Computed values

- magnesium germanium nitride (space group R3m, No. 160), (0001)-plane biaxial strain: +0.8%: PBEsol energy relative to the unstrained cell 1.459 meV/atom, mean in-plane stress, positive in tension 2.564 GPa
- Pb2HfTiO6 (space group P4mm, No. 99): PBEsol calculated smallest direct gap 2.048 eV